Computed values

According to PBE, AlGaNP (space group Pmm2) has a volume of 15.7 Å³/atom.
According to PET-MAD-S 1.6 (machine-learned potential), VNb₂TaO₁₀ (space group Pm) has a volume of 13.5 Å³/atom.
According to PBE+D3, In₃PAs₂ (space group P6₃mc) has a volume of 28.2 Å³/atom.
According to PET-OMat-S (machine-learned potential), InSc₂Y₃N₆ (space group P3m1) has a volume of 13.4 Å³/atom.